## single Ni impurity atom in glassy SiOₓ with x = 1.75, defect charge +2, E_F at mid-gap, mean over cells (lowest-energy site in each)
r²SCAN results
remark: not checked against measurements; the glass is a bond-switching model
solution energy relative to bulk Ni: 5.40 eV
solution energy (atomic Ni reference): 0.81 eV

## surface reaction HCOOH* + F* ⟶ HCOO* + HF* on the Ir(100) slab
r2SCAN+rVV10//rev-vdW-DF2 results
remark: the same calculation in rev-vdW-DF2 missed its lab check; a lower minimum lies just before the saddle; the top lies below the separated reactants or products
activation energy relative to the separately adsorbed reactants: -0.09 eV

## amorphous 2:3:1 indium-gallium-zinc oxide, Ga atom (bonded to 5 O; 3.31 Å from the defect) at interstitial H (charge -1; as H on metal; nearest metals Zn at 1.7 Å, Ga at 2.0 Å, In at 2.2 Å, In at 2.3 Å and Zn at 2.9 Å)
r²SCAN results
remark: not checked against measurements; a learned potential made the glass; usually not the lowest form at this charge; without the cell's charged background, about 0.2 eV higher per unit of positive charge; with the core hole its sign may differ
initial-state Ga 1s core-level binding energy shift relative to the Ga average in the defect-free film: -0.35 eV
Ga 1s binding energy shift in the initial-state approximation, relative to the same atom without the defect: -0.03 eV

## 4H-SiC, S-P pair (S_{C}–P_{Si}), 4H polytype, charge +1, on the Si site with 4 C at 1.88 to 1.89 Å and the C site with 4 Si at 1.88 to 1.90 Å, atom: S with 3 Si at 2.14 to 2.15 Å and 1 P at 2.63 Å, part of the defect
HSE06 ΔSCF on r2SCAN geometries results
remark: such values missed their lab check, which had only other elements
S 2p binding energy minus that of sulfur substituting for carbon in charge state +2: -1.28 eV

## bare Ni(111), ordered monolayer of the carboxylic acid C11H5F17O2 (R-COOH → RCOO* + ½ H2, R = 1H,1H,2H,2H-perfluorodecyl)
rev-vdW-DF2 results
remark: this kind of calculation missed its lab check
grafting density giving the lowest per-molecule energy (of 2.4, 2.75 and 3.21): 3.21 molecules/nm²

## Zr at the (21-31) twin boundary in hcp Ru, solute swapped for a Ru atom 2.2 Å from the plane of the boundary, one per 0.93 nm² of boundary area
r²SCAN results
remark: this method missed its lab check
energy of the segregated solute minus that of the solute on a substitutional site in bulk Ru: -0.81 eV

## dissociation of Mo(NH)(CO)4* into Mo(NH)(CO)3* and CO* on Mo/N-terminated β-Mo2N(001)
harmonic transition-state theory on rev-vdW-DF2 results
remark: this method missed its lab check on barriers; an earlier saddle may be higher
log10 k_fwd (s⁻¹) at 200 °C: 11.6
log10 k_fwd (s⁻¹) at 300 °C: 11.7
log10 k_fwd (s⁻¹) at 400 °C: 11.8
log10 of the backward rate constant in site⁻¹ s⁻¹ at 300 °C and unit coverages: 8.4

## grain-boundary diffusion of Ru in the fcc Rh Σ5 (001) twist boundary
RPBE results
remark: the same calculation in r2SCAN missed its lab check; may depend on the cell's width
ruthenium interstitial or interstitialcy migration barrier in the [310] direction: 0.51 eV
ruthenium interstitial or interstitialcy migration barrier in the [-130] direction: 0.51 eV

## gas-phase reaction Ni(CH2CHCH2)2 + CH3CH2OH → Ni(CH2CHCH2)(CH3CH2O) + CH3CHCH2
ωB97X-D3(BJ) results
reaction entropy ΔS_r (298 K, 1 bar): 31.5 J/(mol K)
zero-point energy correction to the reaction enthalpy: -2.1 kJ mol⁻¹

## reduced-density amorphous InGaZnO4 (ρ = 5.24 g cm⁻³), O atom (neighbours Ga at 1.84 Å (which has 4 O), Ga at 1.84 Å (4 O), Zn at 2.02 Å (4 O)), quenched, defect-free, sample ID 7, 1 eV broadening applied, energy calibrant: measured ZnO peak
LAK with a full core hole on r2SCAN geometries results
remark: such values missed their lab check; a learned potential made the glass
oxygen K-edge photoabsorption onset (defined by σ reaching 0.25 Mb): 532.52 eV
center of gravity of the O K-edge absorption from 528 to 548 eV: 538.38 eV
energy of the 1st of 2 peaks in the oxygen K-edge X-ray absorption spectrum: 535.0 eV
energy of the 2nd of 2 peaks in the O K-edge XANES: 546.4 eV

## amorphous 5:1:6 indium-gallium-zinc oxide, O atom (bonded to 2 In and 2 Zn; 3.77 Å from the defect) at interstitial H (charge -1; as a hydroxyl; nearest metals Zn at 2.3 Å, Zn at 2.4 Å, Zn at 2.5 Å, In at 2.9 Å and Zn at 2.9 Å)
r²SCAN results
remark: such values missed their lab check; a learned potential made the glass; it may ionize in a larger cell; metals trap two of the electrons, and in HSE06 such forms are almost never as stable as charge +1; includes a lasting rearrangement of the glass
¹⁷O NMR quadrupolar coupling parameter C_Q: 3.77 MHz
EFG asymmetry parameter η: 0.69

## Si(111), with one Cl on each top Si atom, one impact of a neutral 50 eV Ar atom, incident along the normal, aimed at a point 0.1 Å from the highest Si atom, on a line that passes 0.10 Å from Cl 2.1 Å above the top and 0.10 Å from Si at the top, slab at 0 K
r²SCAN results
remark: not checked against measurements; the slab is thin for this impact; one trajectory, not a mean
permanent energy change of the relaxed substrate and any sputtered or scattered species at rest, referenced to the unbombarded substrate and free projectile: 7.26 eV

## o-HfO2 [Pca21], vacancy-C pair (V_{O}–C_{O}), charge +3, spin 1/2, on the O site with 3 Hf at a mean 2.10 Å and the O site with 4 Hf at a mean 2.18 Å, about C1 symmetry, nucleus: C with 1 O at 1.40 Å and 3 Hf at 2.20 to 2.50 Å, part of the defect and with the most spin
r2SCAN on HSE06 geometries results
remark: the electron may be partly the host's own
spin-up minus spin-down electron count in the atom's Voronoi cell: 0.654 electrons

## TiB2 [P6/mmm], Ge on Ti's site, rich limits set by the pure elements or spontaneous vacancies, ignoring other compounds
RPBE on r2SCAN geometries results
remark: not checked against measurements; may not be converged with the cell's size
solution energy of Ge under Ti-rich conditions, relative to bulk Ge: 6.90 eV
solution energy of Ge under B-rich conditions, relative to bulk Ge: 3.80 eV

## wurtzite AlN [P63mc], N on Al's site, charge +3, Cs symmetry, local vibrational mode: the highest of 2, mainly a stretch of N-N
PBEsol at r2SCAN's lattice results
ν_harm: 1090 1/cm

## beta-Ga2O3 [C2/m], vacancy-Zr pair (V_{O}–Zr_{Ga}), on a 6-coordinated Ga (⟨Ga–O⟩ = 2.00 Å) and a 4-coordinated O (⟨O–Ga⟩ = 2.01 Å), M = 1 μB (q = +2) and 0 μB (q = +1), metastable structure at q = +2, +1
HSE06 results
remark: one charge is never the lowest (negative U); the pair isn't bound at some charges; the host also self-traps holes; such energies were too low in their lab check
vertical emission energy for radiative hole capture at charge state +1: 1.10 eV
E_abs for hole photoemission to the valence band from q = +2 (vertical): 3.53 eV

## m-ZrO2, Hf-Cl pair (Hf_{Zr}–Cl_{O}), charge 0, spin 1/2, on the O site with 3 Zr at a mean 2.09 Å, about C1 symmetry, nucleus: Zr with 6 O at 2.10 to 2.27 Å and 1 Cl at 2.44 Å, with the most spin
PBEsol on HSE06 geometries results
spin-up minus spin-down electron count in the atom's Voronoi cell: 0.291 electrons

## sixfold-coordinated site on the α-AlF3 (01-12) surface, reaction Al* + 3 F* + 3 HCOOH(g) → Al vacancy + Al(HCOO)3(g) + 3 HF(g) at a top Al atom (originally bonded to 6 F), A = 1.92 nm² per surface cell
RPBE//r2SCAN+rVV10 results
remark: r2SCAN+rVV10 missed its lab check on which materials etch
overall reaction energy per atom removed: 3.70 eV

## α-cristobalite SiO2(101) with 4.9 single silanols per nm², gain peak (mostly the O-H stretch of OH bonded to Si; the lower in wavenumber of 2 such) in the infrared difference spectrum (after less before, reacting groups only, field normal to the surface, 20 cm-1 line width) of the step O-HfCl3* + Me2NNH2 → O-HfCl2(NHNMe2)* + HCl (earlier: HfCl4 binds at O-H and loses Cl as HCl), 1.6 nm² cell
r2SCAN+rVV10 results
remark: such values missed their lab check in r2SCAN+rVV10; the product may have lower forms
ν̃_harm: 3805 1/cm

## elementary step NbI5* → NbI4* + I* on the Si termination of NbSi2(10-12) at 7.8 nm⁻² Cl precoverage, lateral cell area: 1.53 nm²
optB88-vdW//rev-vdW-DF2 results
remark: the same calculation in rev-vdW-DF2 missed its lab check on clean surfaces' barriers; the surface itself rearranges; the layer rearranges into a lower form than its reference; an adsorbed state may be short-lived; it may split as it lands; the layer has a lower arrangement that the search missed; counts from the reactant's rearranged layer; the top may be too high, as its layer is in a higher form than the reactant's; no saddle, as the path falls straight to the products
forward barrier on the proposed reaction coordinate, measured from the adsorbed reactant: 0.10 eV

## amorphous In-Ga oxide (In:Ga = 1:1), O atom (bonded to 2 In and 1 Ga; 3.60 Å from the defect) at an O vacancy (charge 0; the missing O was bonded to 3 In and 1 Ga; nearest metals In at 1.7 Å, Ga at 1.8 Å, In at 2.2 Å, In at 2.6 Å and Ga at 3.0 Å)
r²SCAN results
remark: such values missed their lab check; a learned potential made the glass
¹⁷O NMR quadrupolar coupling parameter C_Q: 4.62 MHz
EFG asymmetry parameter η: 0.79

## amorphous indium gallium oxide with an atomic In:Ga ratio of 1:5, O atom (bonded to 3 Ga; 3.69 Å from the defect) at an O vacancy holding one H (charge +1; as H on metal; the missing O was bonded to 4 Ga; nearest metals Ga at 1.9 Å, Ga at 2.1 Å, Ga at 2.5 Å, Ga at 2.7 Å and Ga at 3.0 Å)
r²SCAN results
remark: such values missed their lab check; a learned potential made the glass; the structure isn't a minimum in HSE06; includes a lasting rearrangement of the glass
¹⁷O NMR quadrupolar coupling parameter C_Q: 4.24 MHz
EFG asymmetry parameter η: 0.49

## the reaction CH3CH2CH2C* → CH3CH2CHC* + H* on Si/Ti-terminated C54-TiSi2(131) (axes a < b < c)
optB88-vdW//rev-vdW-DF2 results
remark: the same calculation in rev-vdW-DF2 missed its lab check
transition-state energy relative to the adsorbed reactant: 0.77 eV

## cubic Mo [Im-3m], W randomly substituted for Mo, N_defects/N_sites = 12.0/100
PBEsol results
d_min(W–W): 2.71 Å
minimum interatomic distance r_min for W-Mo pairs: 2.70 Å
d_min(Mo–Mo): 2.70 Å

## zinc-blende GaAs, substitutional Au on the Ga site (Au_{Ga}), charge +1, spin 3/2, about C3v symmetry, nucleus: As with 4 Ga at 2.45 to 2.46 Å, 6.21 Å from the atom with the most spin, mean of 3 alike
PBEsol on HSE06 geometries results
remark: the ground state is unsure; not a gapped ground state in this method; rough, as it's sensitive to the k-mesh
C_Q(⁷⁵As): 16.4 MHz

## reaction Me-amd* → CH3NC(CH3)NCH2* + H* on Al-terminated Ni2Al3(10-11), Me-amd: N,N'-dimethylacetamidinate
rev-vdW-DF2 results
C-H bond length in the transition state (breaking bond): 1.65 Å
imaginary frequency of the transition state (magnitude, rigid slab): 690 1/cm
net Bader charge of the adsorbate at the transition state: -2.44 e
ZPVE correction to the forward barrier height: -0.20 eV

## the reaction SiHI2* → SiHI* + I* on Si/Ti-terminated Ti5Si3(0001)
RPBE//rev-vdW-DF2 results
remark: the program warned about an electronic state; further bonds break past the saddle
transition-state energy relative to the adsorbed reactant: 0.76 eV

## fluorinated α-Al2O3(0001), with 15.3 F per nm², ligand transfer F* + CH3COCl → Cl* + CH3COF, which hands Cl to a top Al atom (originally bonded to 3 O and 3 F), 1.37 nm² cell
HSE06-D3(BJ)//r2SCAN+rVV10 results
remark: r2SCAN+rVV10 missed its lab check on barriers; a higher saddle may lie on the way; a surface atom is also pulled from its site; the product has a lower form; the products lie above the transition state; the saddle covers only part of the step
overall barrier including desorption (largest rise from any state to a later one): 2.87 eV

## Sc adatom on a free-standing 1T-ZrS2 monolayer with a nearest-neighbour S divacancy across the layer, one vacancy in the top and one in the bottom face
rev-vdW-DF2 on r2SCAN+rVV10 geometries results
remark: the same calculation in r2SCAN+rVV10 missed its lab check; includes a lasting relaxation of the sheet; the empty opening is metastable; a lower state that displaces an atom of the sheet isn't counted
binding energy at the most stable site, relative to the free atom (positive = bound): 4.85 eV
energy of the most strongly bound site measured from the adatom state on the pristine sheet: 0.07 eV

## (0001) face of beta-Si3N4 carrying 6.0 NH2 sites and 6.0 NH sites per nm², band of the N-H stretch of hydrogen-bonded NH bonded to two Si (one mode per cell) at the reacting site after the step N-H* + HfI4 → N-HfI3* + HI, A_cell = 1.5 nm²
rev-vdW-DF2 results
remark: such values missed their lab check in r2SCAN+rVV10; the product may have lower forms
ν̃_harm: 2959 1/cm

## elementary step Si3H8* → SiH3SiHSiH3* + H* on the Si termination of Mo3Si(110) at 14.8 nm⁻² F precoverage, lateral cell area: 1.35 nm²
harmonic transition-state theory on r2SCAN+rVV10//rev-vdW-DF2 results
remark: the same calculation in rev-vdW-DF2 missed its lab check on clean surfaces' barriers; the surface itself rearranges; counts from the reactant's rearranged layer; may include a further rebuilding of the surface
log10 of the unblocked reaction probability per gas-surface encounter at 300 °C (no blocking by the layer): -10.4

## bixbyite In2O3, substitutional Mo on the In site (Mo_{In}), charge +2, spin 1/2, on the In site with 6 O at a mean 2.19 Å, about C2 symmetry, nucleus: In with 6 O at 2.17 to 2.22 Å, 5.12 Å from the atom with the most spin
DD-PBE0 on HSE06 geometries results
remark: the isotropic part lacks core polarization
A_iso(¹¹⁵In): 7.64 MHz
axial component of the ¹¹⁵In hyperfine tensor, (A∥ − a_iso)/2: 0.24 MHz